DFT results

I4/mmm WSi2(101) on Fd-3m La2Zr2O7(110) by r2SCAN+rVV10 (remark: this method failed a lab check: work of separation) → work of interfacial separation 0.929 J m⁻²
Ti$_5$Si$_4$(100) on TiO$_2$(110) (P4$_2$/mnm) by r2SCAN+rVV10 (remark: this method failed a lab check: work of separation) → work of interfacial separation 2.31 J m⁻²
Ru(0001) on rhombohedral InSe(0001) by r2SCAN+rVV10 (remark: this method failed a lab check: work of separation) → work of interfacial separation 1.11 J m⁻²
Rh(111) on VRh$_3$(111) by r2SCAN+rVV10 → work of interfacial separation 5.44 J m⁻², shortest interfacial contact distance 2.62 angstrom, contact potential difference 0.0806 eV
As$_2$Te$_3$(001) with an AgCu$_2$PS$_4$(110) overlayer, lattice match 3 by r2SCAN+rVV10 with HSE06 band edges → valence band offset E$_v$(AgCu$_2$PS$_4$) − E$_v$(As$_2$Te$_3$) -0.482 eV, conduction band offset E$_c$(AgCu$_2$PS$_4$) − E$_c$(As$_2$Te$_3$) 1.35 eV
Zn$_x$Cd$_{1-x}$Te (x = 0.125)/Hg$_{0.5}$Zn$_{0.3125}$Mg$_{0.1875}$Te interface, coherently strained to (001)-oriented Zn$_{0.25}$Cd$_{0.75}$Te by HSE06 + spin-orbit coupling → conduction band offset E$_c$(Hg$_{0.5}$Zn$_{0.3125}$Mg$_{0.1875}$Te) − E$_c$(Zn$_{0.125}$Cd$_{0.875}$Te) -0.367 eV, valence band offset E$_v$(Zn$_{0.125}$Cd$_{0.875}$Te) − E$_v$(Hg$_{0.5}$Zn$_{0.3125}$Mg$_{0.1875}$Te) -0.115 eV, calculated bandgap of Zn$_{0.125}$Cd$_{0.875}$Te 1.30 eV, calculated bandgap of Hg$_{0.5}$Zn$_{0.3125}$Mg$_{0.1875}$Te 0.821 eV
ferroelectric orthorhombic ZrO$_2$(210) on trigonal GeO$_2$(10-10) by r2SCAN+rVV10 → shortest interfacial contact distance 1.77 angstrom, potential step due to the interface dipole -2.88 eV
NaBr(100) with a KBiS$_2$(10-14) overlayer by r2SCAN+rVV10 with HSE06 band edges → valence band offset E$_v$(KBiS$_2$) − E$_v$(NaBr) 1.20 eV, conduction band offset E$_c$(KBiS$_2$) − E$_c$(NaBr) -2.44 eV
Bi$_2$Al$_4$O$_9$(010) on GaP(110) by r2SCAN+rVV10 → work of interfacial separation 0.500 J m⁻², shortest interfacial contact distance 1.91 angstrom, potential step due to the interface dipole -1.32 eV
LaTa in contact with a-HfO$_2$ by r2SCAN (remark: a learned potential made the glass) → vacuum work function of the electrode cleaved from the insulator 2.76 eV, work of separation with slabs frozen at the interface geometry 2.96 J m⁻²
ZrSe$_3$(001) on BaSb$_2$O$_6$(10-11) by r2SCAN+rVV10 → work of interfacial separation 0.339 J m⁻², shortest interfacial contact distance 3.03 angstrom, potential step due to the interface dipole -0.631 eV
GaSb/In$_{0.3125}$Al$_{0.6875}$As$_{0.6875}$Sb$_{0.3125}$ interface, coherently strained to (001)-oriented GaSb by HSE06 + spin-orbit coupling → conduction band offset E$_c$(In$_{0.3125}$Al$_{0.6875}$As$_{0.6875}$Sb$_{0.3125}$) − E$_c$(GaSb) 0.0333 eV, valence band offset E$_v$(GaSb) − E$_v$(In$_{0.3125}$Al$_{0.6875}$As$_{0.6875}$Sb$_{0.3125}$) 0.543 eV, calculated bandgap of GaSb 0.589 eV, calculated bandgap of In$_{0.3125}$Al$_{0.6875}$As$_{0.6875}$Sb$_{0.3125}$ 1.17 eV